Simulation summary

Hf2Rh2In [P4/mbm] by hybrid DFT (HSE06) (remark: doubtful: it includes the strain energy of another functional's geometry) → ΔEf -0.89 eV atom⁻¹
Fe10Si [C2/m], (100) surface, 5.0 Å film by PBEsol+DMFT → maximum dynamically screened moment of a d shell in the paramagnetic state 2.706 Bohr magnetons, instantaneous d-shell moment (maximum over sites) 2.867 Bohr magnetons